single Re atom on freestanding 1H-WS2 monolayer with two adjacent S column vacancies (four S atoms missing) was studied in rev-vdW-DF2 on r2SCAN+rVV10 geometries (remark: the same calculation in r2SCAN+rVV10 missed its lab check; at its deepest site the atom has taken the place of one W, which it pushed off), where its adsorption energy at the most stable site, relative to the isolated atom (positive = bound) equals 5.36 eV and its ΔE at the most stable site, relative to an adatom on the defect-free sheet equals -4.01 eV.
Within LAK on r2SCAN geometries, an O atom (bonded to 3 In and 1 Ga; 3.45 Å from the defect) at an O vacancy (charge 0; the missing O was bonded to 3 In and 2 Zn; nearest metals In at 1.5 Å, In at 2.3 Å, In at 2.4 Å, Zn at 2.4 Å and Zn at 2.5 Å) in amorphous mixed oxide of indium, gallium and zinc in the atomic proportions 4:1:1 (remark: such values missed their lab check; a learned potential made the glass) is found to have a ¹⁷O quadrupole coupling C_Q (eQV_zz/h) of -1.44 MHz.
Within r2SCAN ΔSCF, an O atom (bonded to 1 Hf at 2.06 Å, 2 Zr at 2.20 to 2.21 Å and 1 La at 2.59 Å; bonded to the added La; 3.7 Å into the orthorhombic Hf0.5Zr0.5O2 from the electrode's outer plane that the polarization points towards) at La on Hf's site (2.4 Å into the orthorhombic Hf0.5Zr0.5O2 from the electrode's outer plane that the polarization points towards) in a stack of o-phase Hf0.5Zr0.5O2 with W(001) top and bottom electrodes (remark: atoms' shifts narrowly missed their lab check; one small model of the interface; the oxide's binding energies are probably too high) is found to have an O 1s core-electron binding energy (CEBE) from the Fermi level, with one-line calibration to experiment of 531.00 eV.
Within binary-encounter-Bethe (BEB) theory on G0W0 levels//ωB97X-D3(BJ), gaseous PbI3 (name: lead triiodide) (remark: not checked against measurements; too low, as an outer core shell is left out) is found to have an electron energy at which the ionization cross section peaks of 50 eV.
Within LDA, polar orthorhombic (Pca21) Hf0.5Zr0.5O2 with N on 3.12% of the anion sites and compensating vacancies on 1.56% of the O sites ((111) film at +2% biaxial strain, one quasi-random Hf16Zr16O61N2 cell, single domain, axis 1 the long one and 3 along the polarization as counted from fluorite) (remark: not checked against measurements) is found to have an elastic stiffness constant C44 of 80 GPa, an elastic stiffness constant C55 of 75 GPa and an elastic stiffness constant C66 of 111 GPa.
niobium trialuminide (I4/mmm, #139) (D0₂₂-type, tensile strain along [100] with all other stress components relaxed) was studied in r2SCAN (remark: not checked against measurements; in r2SCAN an instability sets in before the peak), where its critical engineering strain ε_c at peak tensile stress equals 15.7 %.
Au on Si's site next to Bi on Si's site in diamond cubic Si (Fd-3m) (charge -1, spin 1/2, about C1 symmetry, nucleus: Si with 3 Si at 2.32 to 2.36 Å and 1 Au at 2.38 Å, with the most spin) was studied in HSE06 (remark: the isotropic part lacks core polarization), where its ²⁹Si A-tensor principal component of least magnitude equals -83.5 MHz, its ²⁹Si principal hyperfine coupling constant (intermediate in magnitude) equals -85.0 MHz and its ²⁹Si HF tensor principal value A_ii (largest in magnitude) equals -158 MHz.
Within r2SCAN, a Zn atom (bonded to 4 O; 3.88 Å from the defect) at an O vacancy holding two H (charge 0; as two H on metals; the missing O was bonded to 3 In and 1 Ga; nearest metals Ga at 1.8 Å, In at 2.3 Å, In at 2.4 Å, In at 2.5 Å and In at 3.6 Å) in amorphous mixed oxide of indium, gallium and zinc in the atomic proportions 10:1:1 (remark: such values missed their lab check; a learned potential made the glass; includes a lasting rearrangement of the glass) is found to have a ⁶⁷Zn C_Q of -25.7 MHz and an EFG tensor asymmetry of 0.72.
an N vacancy with added F near the interface of Si3N4 on the polar faces of Al0.25Ga0.75N (1.4 Å into the Al0.25Ga0.75N from interface 1, the metal face, (0001), of Al0.25Ga0.75N against Si3N4) was studied in HISS (remark: one site in one model; not checked against measurements), where its passivation energy ΔE_pass w.r.t. molecular F2 at E_F − E_VBM = E_g/2 in Al0.25Ga0.75N (< 0 if exothermic) equals -4.52 eV and its passivation energy using HF, liberating 1/2 H2, negative when exothermic, with E_F at gap centre of Al0.25Ga0.75N equals -1.48 eV.
A hydroxyl's O at interstitial H (charge -1; with two electrons trapped on metals) in amorphous oxide of In and Zn in the atomic ratio 1:1 was studied in LAK on r2SCAN geometries (remark: such values missed their lab check; a learned potential made the glass; most sites may ionize in a larger cell; some sites aren't minima in HSE06; most sites include a lasting rearrangement of the glass; most sites are probably less stable than at charge +1), where its mean magnitude of the nuclear quadrupole coupling constant C_Q of ¹⁷O over the 7 sites bonded to 3 In equals 5.67 MHz, its mean magnitude of the ¹⁷O quadrupolar coupling constant C_Q over the 3 sites coordinated by 1 In and 2 Zn equals 5.67 MHz and its mean magnitude of the nuclear quadrupole coupling constant C_Q of ¹⁷O over the 4 sites bonded to 3 Zn equals 5.23 MHz.
Within r2SCAN, interphase-boundary diffusion of Th along coincidence-matched Ir(111)/Ta-terminated WC-prototype TaN(0001) (surface cell ratio 16:13, misorientation 13.9°, ε1 = 2.7% and ε2 = 2.7% in TaN) (remark: this method missed its lab check; an idealized interface) is found to have an energy penalty for substitutional occupancy by Th relative to its most stable state there of 0.01 eV and an energy of substitutional Th paired with an Ir-site vacancy, relative to the lowest-energy Th state there of 0.00 eV.
B on Si's site next to Hf on Si's site in alpha-quartz SiO2 (P3221) (in its lowest form at each charge) was studied in r2SCAN (remark: the supercell may bias an open shell's anisotropy; not checked against measurements), where its slope of the defect formation energy versus biaxial strain in the (001) plane (tensile positive) for charge state 0 equals -22 meV/%, its dE_f/dε for uniaxial stress ∥ [100] (ε > 0 in tension, q = 0, min. over orientations) equals -42 meV/% and its strain derivative of the defect formation energy for uniaxial stress along [100] (tensile strain positive), charge state 0, maximum over defect orientations equals 49 meV/%.
an O vacancy near the interface of amorphous La2O3 on amorphous SiO2 (3.3 Å into the amorphous SiO2 from interface 2, at a site bonded to 2 Si) was studied in HSE06 (remark: one site in one model; a metastable level; a nearby site is lower; a lower state of another sort isn't counted; this method missed its lab check; includes rebonding), where its unrelaxed trap level (+2 → +1, initial-state geometry) above the valence band top of amorphous La2O3 equals 3.93 eV, its reorganization energy in the final charge state, q = +2 → +1 equals 2.30 eV and its mass-weighted atomic displacement on charge capture or emission, ΔQ (+2/+1) equals 3.7 amu^½ Å.
Within LDA, a bilayer of WSiGeN4 (N-Ge-N-W-N-Si-N from the bottom) on WSiGeN4 (N-Si-N-W-N-Ge-N from the bottom) sliding from AbBcBbA BcCaCcB to AbBcBbA CaAbAaC stacking (sites labeled bottom to top, uppercase for anions and lowercase for cations) (remark: the same calculation in r2SCAN+rVV10 missed its lab check) is found to have a Frenkel–Kontorova width of a shear-type domain wall of 7.22 nm.
Within r2SCAN, a Pt substitutional on Si (PtSi) in hafnon (hafnium(IV) silicate) is found to have a shortest Pt–O separation, defect charge -2 of 1.98 Å, an off-center distance of the Pt dopant, charge state -2 of 0.00 Å, a shortest Pt–O separation, defect charge -4 of 1.97 Å and an off-center distance of the Pt dopant, charge state -4 of 0.92 Å.
an adatom of silicon on the Si-terminated (101) facet of the C11b phase of WSi2 (most stable termination, unreconstructed) was studied in RPBE (remark: the same calculation in r2SCAN missed its lab check on pure metals' adatoms; this ideal face wouldn't be stable in equilibrium), where its migration barrier along [010] equals 0.56 eV and its diffusion barrier E_m perpendicular to [010] equals 0.59 eV.